Calculated properties

MoN₂Nb (P6₃/mmc), +3% biaxial strain in the (0001) plane / DFT-PBE / computed electronic band gap 0.00 eV
AlCuRu (F4̄3m) / DFT-PBE (remark: without LO-TO splitting) / highest Γ-point phonon frequency 274 1/cm
CGeSiSn (R3m), -1.2% biaxial strain in the (10-10) plane / DFT-PBE / strain along the (101̄0) plane normal 1.123 %
MnNi (P4/mmm) / DFT-r2SCAN / magnetization M 0.00 μB per atom
CdHfO₃ (cadmium hafnate) (R32) / HSE06@PBE / computed min. direct gap 4.008 eV
CGe₃Si₂Sn₂ (Amm2) / PET-OMat-S (machine-learned potential) / cell volume per atom 22.1 A^3/atom
C₆Si₅Sn (R3) / GFN1-xTB (tight binding) / lowest optical-branch frequency at the BZ center (negative for an imaginary mode) 160.2 1/cm
CdHgS₆Zr₂ (R32), +1.6% biaxial strain in the (0001) plane / DFT-PBEsol / strain along the (0001) plane normal -2.130 %
Cu₂O₄Si (I4₁/amd), +0.8% biaxial strain in the (001) plane / DFT-PBE / computed electronic band gap 0.00 eV
In2GaSb2As (Imm2) / MACE-MPA-0 (machine-learned potential) / cell volume per atom 31.8 A^3/atom
ZrO₂ (zirconium dioxide) (P4₂/nmc), -2.4% biaxial strain in the (001) plane / DFT-PBE / strain along the (001) plane normal 1.179 %
ferroelectric lithium niobate (R3c) / HSE06@PBE / computed electronic band gap 5.45 eV [experiment: optical gap = 3.78 eV (single crystal, indirect, non-reduced crystal, optical absorption)]